DFT results

We ran HSE06 on an In-on-Hf substitution next to the O vacancy in m-HfO2 (remark: the host may rearrange around In_Hf(+1)) and found that its pairing energy for Fermi level at the host's own trapped hole's level (> 0 is attractive) is 0.44 eV.
When a substitutional S impurity next to an interstitial Cl atom in diamond cubic Si [Fd-3m] is calculated with r2SCAN, the pairing energy for (S_Si–Cl_i)^{•} from S_Si^{×} + Cl_i^{•} (> 0 is attractive) is 1.81 eV.
When a Ga-on-Al substitution next to an interstitial H atom in theta-Al2O3 [C2/m] is calculated with HSE06, the pairing energy for Fermi level at the valence band maximum (> 0 is attractive) is 0.05 eV, the pairing energy for Fermi level in the middle of the gap (> 0 is attractive) is 0.05 eV, the pairing energy for Fermi level at the conduction band minimum (> 0 is attractive) is 0.07 eV and the pairing energy for neutral defects (> 0 is attractive) is 0.01 eV.
We ran PBE0 on a Mg-on-Si substitution next to an interstitial Cu atom in α-quartz SiO2 (remark: Mg_Si–Cu_i(0) can rearrange into a lower defect; Mg_Si–Cu_i can rearrange into a lower defect) and found that its pairing energy for (Mg_Si–Cu_i)^{×} from Mg_Si′ + Cu_i^{•} (> 0 is attractive) is 3.91 eV.
When antisite Si on the Hf sublattice next to a Ti-on-Hf substitution in zircon-type HfSiO4 is calculated with HSE06 (remark: Si_Hf–Ti_Hf(-4) may not be converged), the pairing energy for Fermi level at the conduction band minimum (> 0 is attractive) is -0.54 eV.
When the Al vacancy next to the O vacancy in rhombohedral LaAlO3 [R-3c] is calculated with HSE06, the pairing energy for (V_Al–V_O)′ from V_Al′′′ + V_O^{••} (> 0 is attractive) is 1.89 eV, the pairing energy for (V_Al–V_O)′′ from V_Al′′′ + V_O^{•} (> 0 is attractive) is 1.13 eV and the pairing energy for (V_Al–V_O)′′′ from V_Al′′′ + V_O^{×} (> 0 is attractive) is 0.35 eV.
When a Cl-on-O substitution next to a Sn-on-Ga substitution in monoclinic Ga2O3 is calculated with PBE0, the pairing energy for (Cl_O–Sn_Ga)^{••} from Cl_O^{•} + Sn_Ga^{•} (> 0 is attractive) is -0.87 eV.
When a P-on-C substitution next to the C vacancy in 4H-SiC is calculated with HSE06, the pairing energy for (P_C–V_C)^{•••} from P_C^{•} + V_C^{••} (> 0 is attractive) is -0.49 eV, the pairing energy for (P_C–V_C)^{••} from P_C^{•} + V_C^{•} (> 0 is attractive) is 0.27 eV, the pairing energy for (P_C–V_C)^{•} from P_C^{•} + V_C^{×} (> 0 is attractive) is 1.04 eV and the pairing energy for (P_C–V_C)′ from P_C^{•} + V_C′′ (> 0 is attractive) is 2.01 eV.
We ran HSE06 on a vacancy of C next to a vacancy of C in C [Fd-3m] and found that its pairing energy for (V_C–V_C)^{••} from V_C^{•} + V_C^{•} (> 0 is attractive) is 3.55 eV, its pairing energy for (V_C–V_C)^{•} from V_C^{×} + V_C^{•} (> 0 is attractive) is 4.00 eV, its pairing energy for (V_C–V_C)^{×} from V_C^{×} + V_C^{×} (> 0 is attractive) is 3.75 eV, its pairing energy for (V_C–V_C)′ from V_C′ + V_C^{×} (> 0 is attractive) is 3.67 eV and its pairing energy for (V_C–V_C)′′ from V_C′ + V_C′ (> 0 is attractive) is 2.84 eV.
When a Te-on-As substitution next to the Ga vacancy in CuAu-I ordered In0.5Ga0.5As [P-4m2] (alloy with ordered site occupancy) is calculated with r2SCAN (remark: v_Ga can rearrange into a lower defect), the pairing energy for (Te_As–V_Ga)′ from Te_As^{•} + V_Ga′′ (> 0 is attractive) is 1.07 eV and the pairing energy for (Te_As–V_Ga)′′ from Te_As^{•} + V_Ga′′′ (> 0 is attractive) is 1.25 eV.
We ran r2SCAN on a F-on-O substitution next to an interstitial F atom in monoclinic InGaZnO4 [P2/m] (alloy with ordered site occupancy) (remark: F_i can rearrange into a lower defect) and found that its pairing energy for (F_O–F_i)^{•} from F_O^{•} + F_i^{×} (> 0 is attractive) is 0.55 eV and its pairing energy for (F_O–F_i)^{×} from F_O^{•} + F_i′ (> 0 is attractive) is 0.89 eV.
We ran HSE06 on a N-on-O substitution next to an Y-on-Sn substitution in romarchite (SnO) (remark: N_O–Y_Sn(0) has rearranged away from the named sites) and found that its pairing energy for (N_O–Y_Sn)^{×} from N_O′ + Y_Sn^{•} (> 0 is attractive) is 0.12 eV.
When Ga on Ge's site next to N on O's site in rutile GeO2 [P42/mnm] is calculated with HSE06, the pairing energy for Fermi level in the middle of the gap (> 0 is attractive) is -0.17 eV, the pairing energy for Fermi level at the conduction band minimum (> 0 is attractive) is -0.84 eV and the pairing energy for neutral defects (> 0 is attractive) is 0.19 eV.
When Ta on Hf's site next to Y on Zr's site in HfZrO4 [Pc] (an ordered alloy) is calculated with PBE0 (remark: some electrons of Ta_Hf–Y_Zr(-5) may be the host's own; Ta_Hf–Y_Zr(-5) may not be converged; some electrons of Ta_Hf(-4) may be the host's own), the pairing energy for (Ta_Hf–Y_Zr)′′′′′ from Ta_Hf′′′′ + Y_Zr′ (> 0 is attractive) is -0.37 eV.
We ran HSE06 on a Ge-on-Zr substitution next to the Zr vacancy in monoclinic ZrO2 [P21/c] (remark: Ge_Zr–v_Zr(-6) may not be converged; v_Zr can rearrange into a lower defect) and found that its pairing energy for (Ge_Zr–V_Zr)′′′′′′ from Ge_Zr′′ + V_Zr′′′′ (> 0 is attractive) is -0.72 eV.
When a C-on-N substitution next to an O-on-N substitution in β-Si3N4 [P63/m] is calculated with r2SCAN (remark: C_N–O_N(-2) has rearranged away from the named sites; the host may rearrange around C_N–O_N(-2); the host may rearrange around O_N(-1)), the pairing energy for (C_N–O_N)′′ from C_N′ + O_N′ (> 0 is attractive) is -0.33 eV.
When a F-on-O substitution next to the La vacancy in A-type La2O3 is calculated with r2SCAN (remark: the host may rearrange around F_O–v_La(0); F_O–v_La can rearrange into a lower defect; the host may rearrange around v_La(-1)), the pairing energy for (F_O–V_La)^{×} from F_O^{•} + V_La′ (> 0 is attractive) is 0.46 eV.
We ran HSE06 on Si on In's site next to interstitial F in bixbyite In2O3 [Ia-3] (remark: the host may rearrange around Si_In–F_i(+1); Si_In–F_i can rearrange into a lower defect; F_i can rearrange into a lower defect) and found that its pairing energy for Fermi level in the middle of the gap (> 0 is attractive) is 0.74 eV.
We ran HSE06 on an Al-on-Ga substitution next to a Zn-on-Ga substitution in wurtzite GaN and found that its pairing energy for Fermi level at the valence band maximum (> 0 is attractive) is 0.01 eV, its pairing energy for Fermi level in the middle of the gap (> 0 is attractive) is 0.03 eV, its pairing energy for Fermi level at the conduction band minimum (> 0 is attractive) is 0.03 eV and its pairing energy for neutral defects (> 0 is attractive) is 0.01 eV.
We ran PBE0 on a vacancy of Sc next to interstitial H in cubic Sc2O3 [Ia-3] and found that its pairing energy for (V_Sc–H_i)^{×} from V_Sc′ + H_i^{•} (> 0 is attractive) is 1.68 eV, its pairing energy for (V_Sc–H_i)′′ from V_Sc′′′ + H_i^{•} (> 0 is attractive) is 2.00 eV and its pairing energy for (V_Sc–H_i)′′′′ from V_Sc′′′ + H_i′ (> 0 is attractive) is -0.74 eV.
We ran HSE06 on a N-on-O substitution next to an interstitial H atom in B1 MgO (remark: N_O–H_i(+4) may not be converged; N_O(+4) may not be converged) and found that its pairing energy for Fermi level at the valence band maximum (> 0 is attractive) is -0.81 eV.
When a N-on-O substitution next to a N-on-O substitution in cubic Y2O3 is calculated with HSE06 (remark: N_O–N_O(+4) may not be converged; the host may rearrange around N_O–N_O(+4)), the pairing energy for (N_O–N_O)^{••••} from N_O^{••} + N_O^{••} (> 0 is attractive) is 2.92 eV.
We ran HSE06 on In on Ge's site next to Si on Ge's site in diamond-cubic Ge [Fd-3m] and found that its pairing energy for Fermi level at the valence band maximum (> 0 is attractive) is -0.02 eV, its pairing energy for Fermi level in the middle of the gap (> 0 is attractive) is -0.02 eV, its pairing energy for Fermi level at the conduction band minimum (> 0 is attractive) is -0.02 eV and its pairing energy for neutral defects (> 0 is attractive) is -0.02 eV.
When the Te vacancy next to an interstitial H atom in cubic ZnTe [F-43m] is calculated with HSE06 (remark: v_Te–H_i can rearrange into a lower defect; v_Te can rearrange into a lower defect), the pairing energy for Fermi level at the valence band maximum (> 0 is attractive) is -0.04 eV, the pairing energy for Fermi level in the middle of the gap (> 0 is attractive) is 2.09 eV and the pairing energy for neutral defects (> 0 is attractive) is 1.71 eV.
We ran r2SCAN on an Al-on-Si substitution next to the O vacancy in sinoite (Si2N2O) and found that its pairing energy for (Al_Si–V_O)^{•} from Al_Si′ + V_O^{••} (> 0 is attractive) is 1.90 eV and its pairing energy for (Al_Si–V_O)′ from Al_Si′ + V_O^{×} (> 0 is attractive) is 0.32 eV.
We ran r2SCAN on an O-on-F substitution next to a F interstitial in cubic CaF2 [Fm-3m] (remark: the host may rearrange around O_F(+1)) and found that its pairing energy for (O_F–F_i)^{×} from O_F^{•} + F_i′ (> 0 is attractive) is 1.88 eV.